Within r²SCAN, of the electrons alone, at long wavelengths, Sm6MgGe2S14 (space group P3) is found to have a birefringence magnitude of 0.020 and an index of refraction (n) of 2.579.